Simulation summary

amorphous InGaZnO4 slab, bare before 6.0 HCl per nm² were added, recoil ejection of Cl from the surface, 5.093 eV Cl recoil perpendicular to and away from the surface, site 0.59 Å below the outermost atom, 1 Cl–Zn surface bond, cell area 1.16 nm², 0 K, one run by r²SCAN molecular dynamics (remark: a learned potential made the glass) -> net upward shift of the chlorine atom 101.8 fs into the trajectory 3.51 angstrom